Calculated properties

formula	space group	system	functional	mean outward relaxation of the nearest neighbours around the defect [Å]	largest host-atom relaxation distance [Å]
Cu2CdO4	I41/amd	neutral Cd vacancy, 28-atom cell	LDA	0.084	0.105
Ga1 In1 Mg1 O4	No. 160	neutral indium on the gallium site (In_{Ga}), 28-atom host supercell	LDA	0.121	0.127
In3Ga2AlP6	P3m1	neutral Al-on-In antisite (site 3 of 3), 36-atom cell	GGA-PBE	-0.146	0.178
Al2 Th3	No. 127	neutral thorium monovacancy (V_{Th}) (6-fold site), 30-atom host supercell	r²SCAN	-0.369	0.436
Cr1 Nb3 S6	No. 182	neutral sulfur monovacancy (V_{S}), 40-atom host supercell	GGA-PBEsol	0.022	0.092
Hg2 La1	No. 191	neutral mercury on the lanthanum site (Hg_{La}), 36-atom host supercell	GGA-PBEsol	-0.014	0.106
AuGaGeSe4	I-4	neutral Ge-on-Se antisite, 35-atom cell	GGA-PBE	0.027	0.325
Ag1 Bi1 Se1 Te1	No. 160	neutral tellurium on the silver site (Te_{Ag}), 28-atom host supercell	GGA-PBE	0.151	0.245
Hf2 N4 Ti1 Zr1	No. 25	neutral nitrogen monovacancy (V_{N}) (site 1 of 4), 32-atom host supercell	GGA-PBE	0.025	0.055
Al1 Ga1 O6 Sc2	No. 146	neutral scandium monovacancy (V_{Sc}) (site 1 of 2), 40-atom host supercell	r²SCAN	0.140	0.267
Zn2SnGeO6	R3	neutral Zn-on-Ge antisite, 40-atom cell	GGA-PBE	0.122	0.188
Cd4SSeTe2	Pm	neutral Te-on-S antisite, 32-atom cell	GGA-PBEsol	0.222	0.233
HfTiO4	C2/m	neutral O vacancy (site 2 of 4), 36-atom cell	GGA-PBEsol	0.013	0.120
Al3 Ga2 P1 Sb4	No. 8	neutral antimony on the aluminum site (Sb_{Al}) (next to 3 P and 1 Sb), 30-atom host supercell	r²SCAN	0.241	0.334
Ge1 Si3 Ti4	No. 69	neutral germanium monovacancy (V_{Ge}), 32-atom host supercell	GGA-PBE	-0.055	0.102
Bi3 Na1	No. 194	neutral bismuth on the sodium site (Bi_{Na}), 24-atom host supercell	GGA-PBEsol	0.022	0.103